Calculations on BiPt2PdTe (P21/m, monoclinic) with DFT-r2SCAN yield an avg. NN distance at the Bi site (7 neighbors) of 2.843 Å.